With DFT-HSE06, we obtain for TeSeO4 in Ima2 an E_form of -0.81 eV/atom.